According to at 0 K, r2SCAN, monoclinic Ba2PbBrCl5 [Cm] has a largest clamped electro-optic coefficient of 19.36 pm/V, a constant-strain EO figure of merit n³r in the most favorable direction of 115.2 pm/V and a max. n³r^S/ε (ε parallel to the field) of 6.33 pm/V.

At the at 0 K, r2SCAN level, NaZnScSe3 [R3m] shows a largest clamped electro-optic coefficient of 0.98 pm/V, a largest product of refractive index cubed and clamped Pockels coefficient of 16.5 pm/V and a max. n³r^S/ε (ε parallel to the field) of 1.25 pm/V.

At the at 0 K, r2SCAN level, orthorhombic Rb2MoO2F4 [Ama2] shows a largest clamped electro-optic coefficient of 2.42 pm/V, a max. n³r^S/ε (ε parallel to the field) of 1.46 pm/V and a constant-strain EO figure of merit n³r in the most favorable direction of 9.5 pm/V.

According to at 0 K, r2SCAN, monoclinic GeSiON2 [Cm] has a largest clamped electro-optic coefficient of 1.40 pm/V, a max. n³r^S/ε (ε parallel to the field) of 1.34 pm/V and a constant-strain EO figure of merit n³r in the most favorable direction of 9.3 pm/V.

At the at 0 K, r2SCAN level, ferroelectric LiTaO3 [R3c] shows a largest clamped electro-optic coefficient of 25.11 pm/V, a constant-strain EO figure of merit n³r in the most favorable direction of 251.8 pm/V and a max. n³r^S/ε (ε parallel to the field) of 7.57 pm/V.

At the at 0 K, PBEsol level, monoclinic CaTiOF4 [Cc] shows a largest clamped electro-optic coefficient of 32.06 pm/V, a largest product of refractive index cubed and clamped Pockels coefficient of 196.1 pm/V and a max. n³r^S/ε (ε parallel to the field) of 16.38 pm/V.

According to at 0 K, r2SCAN, fresnoite (Ba2TiSi2O8) has a largest clamped electro-optic coefficient of 4.83 pm/V, a largest product of refractive index cubed and clamped Pockels coefficient of 27.0 pm/V and a constant-strain n³r normalised by the permittivity along the field for the most favourable direction of 2.08 pm/V.

According to at 0 K, r2SCAN, orthorhombic TlAlO2 [Pna2_1] has a largest clamped electro-optic coefficient of 3.26 pm/V, a largest product of refractive index cubed and clamped Pockels coefficient of 32.7 pm/V and a constant-strain n³r normalised by the permittivity along the field for the most favourable direction of 1.26 pm/V.

According to at 0 K, r2SCAN+rVV10, HgGa2Se4 [I-42m] has a largest clamped electro-optic coefficient of 7.84 pm/V, a largest product of refractive index cubed and clamped Pockels coefficient of 176.3 pm/V and a constant-strain n³r normalised by the permittivity along the field for the most favourable direction of 13.17 pm/V.

According to at 0 K, r2SCAN+rVV10, trigonal KLiCdSe2 [P3m1] has a largest clamped electro-optic coefficient of 4.41 pm/V, a largest product of refractive index cubed and clamped Pockels coefficient of 46.4 pm/V and a constant-strain n³r normalised by the permittivity along the field for the most favourable direction of 5.48 pm/V.

At the at 0 K, r2SCAN level, zinc-blende GaP [F-43m] shows a largest clamped electro-optic coefficient of 1.61 pm/V, a constant-strain EO figure of merit n³r in the most favorable direction of 46.2 pm/V and a max. n³r^S/ε (ε parallel to the field) of 4.06 pm/V.

At the at 0 K, r2SCAN level, monoclinic Ca2PbMoO6 [Pc] shows a largest clamped electro-optic coefficient of 14.01 pm/V, a constant-strain EO figure of merit n³r in the most favorable direction of 164.2 pm/V and a max. n³r^S/ε (ε parallel to the field) of 7.12 pm/V.

At the at 0 K, r2SCAN level, rhombohedral rubidium germanium chloride [R3m] shows a largest clamped electro-optic coefficient of 24.45 pm/V, a constant-strain EO figure of merit n³r in the most favorable direction of 154.4 pm/V and a max. n³r^S/ε (ε parallel to the field) of 12.95 pm/V.

At the at 0 K, r2SCAN level, orthorhombic Li3SiO3F [Cmc2_1] shows a largest clamped electro-optic coefficient of 2.29 pm/V, a constant-strain EO figure of merit n³r in the most favorable direction of 8.6 pm/V and a max. n³r^S/ε (ε parallel to the field) of 1.31 pm/V.

According to at 0 K, r2SCAN, triclinic AgHg(CO3)F [P1] has a largest clamped electro-optic coefficient of 6.37 pm/V, a constant-strain EO figure of merit n³r in the most favorable direction of 53.4 pm/V and a max. n³r^S/ε (ε parallel to the field) of 4.77 pm/V.

At the at 0 K, r2SCAN+rVV10 level, tetragonal Cd2SiTe4 [I-4] shows a largest clamped electro-optic coefficient of 6.09 pm/V, a constant-strain EO figure of merit n³r in the most favorable direction of 151.8 pm/V and a max. n³r^S/ε (ε parallel to the field) of 13.41 pm/V.

At the at 0 K, r2SCAN level, orthorhombic LiGaTeS [I2_12_12_1] shows a largest clamped electro-optic coefficient of 3.23 pm/V, a largest product of refractive index cubed and clamped Pockels coefficient of 44.9 pm/V and a constant-strain n³r normalised by the permittivity along the field for the most favourable direction of 5.09 pm/V.

According to at 0 K, r2SCAN, monoclinic Na3Sb2Br9 [C2] has a largest clamped electro-optic coefficient of 40.35 pm/V, a largest product of refractive index cubed and clamped Pockels coefficient of 400.8 pm/V and a max. n³r^S/ε (ε parallel to the field) of 45.71 pm/V.

At the at 0 K, the Pockels tensor level, Cd2B2O5 [P-1] shows a largest clamped electro-optic coefficient of 0.00 pm/V, a max. n³r^S/ε (ε parallel to the field) of 0.00 pm/V and a constant-strain EO figure of merit n³r in the most favorable direction of 0.0 pm/V.

According to at 0 K, PBEsol, Rb2(NO3)Cl [R3m] has a largest clamped electro-optic coefficient of 3.60 pm/V, a largest product of refractive index cubed and clamped Pockels coefficient of 12.8 pm/V and a max. n³r^S/ε (ε parallel to the field) of 1.96 pm/V.

At the at 0 K, r2SCAN level, trigonal LiZnNb3O9 [P3c1] shows a largest clamped electro-optic coefficient of 33.74 pm/V, a constant-strain EO figure of merit n³r in the most favorable direction of 395.7 pm/V and a max. n³r^S/ε (ε parallel to the field) of 10.40 pm/V.

At the at 0 K, LDA level, orthorhombic Zn2VN3 [Cmc2_1] shows a largest clamped electro-optic coefficient of 6.42 pm/V, a largest product of refractive index cubed and clamped Pockels coefficient of 175.6 pm/V and a max. n³r^S/ε (ε parallel to the field) of 9.89 pm/V.

At the at 0 K, r2SCAN level, orthorhombic CsAgICl [Cmc2_1] shows a largest clamped electro-optic coefficient of 4.17 pm/V, a largest product of refractive index cubed and clamped Pockels coefficient of 25.2 pm/V and a max. n³r^S/ε (ε parallel to the field) of 2.51 pm/V.

According to at 0 K, r2SCAN, tetragonal AgInSiTe4 [I-4] has a largest clamped electro-optic coefficient of 7.68 pm/V, a largest product of refractive index cubed and clamped Pockels coefficient of 217.7 pm/V and a max. n³r^S/ε (ε parallel to the field) of 18.83 pm/V.